DFT results

Crystal & Space group & Case & Functional & Remark & Result \\
\hline
magnesium telluride (MgTe) & Pmmn & (010) facet, 14.0 Å thick layer & r²SCAN & - & surface energy 0.27 J/m² \\
(11-20) MoN$_4$TaW$_2$ surface & P-6m2 & 4.3 Å thick layer & r²SCAN & - & density of states within about 0.2 eV of the Fermi level 0.490 states/eV per atom \\
Al$_2$LaSi$_2$ & I4/mmm & V$_\text{La}^{0}$ center, 45-atom cell, chemical potentials of the pure elements & HSE06 & doubtful: it includes the strain energy of another functional's geometry & defect formation energy 2.81 eV \\
ferroelectric RbH2PO4 & Fdd2 & neutral H vacancy, 32-atom cell & AM05 & - & net spin moment of the cell 1 μB; largest spin moment on one atom 0.410 μB \\
Al$_3$Hf$_2$Ru & P6$_3$/mmc & - & GGA-PBEsol & without LO-TO splitting & top optical phonon 498 cm⁻¹ \\
LaY4Au5 & - & (110) film, about 10 Å thick, with Cu for the outermost Au & GGA-PBEsol & - & density of states within about 0.2 eV of the Fermi level 0.930 states/eV per atom \\
GeO$_8$SiZn$_4$ & I-4 & - & SevenNet-0 (machine-learned potential) & - & volume 12.2 Å³ per atom \\
CGe$_4$ & P-1 & In$_\text{Ge}$ center (site 4 of 4), 1-in-24 replacement & r²SCAN & - & substitution energy 1.02 eV \\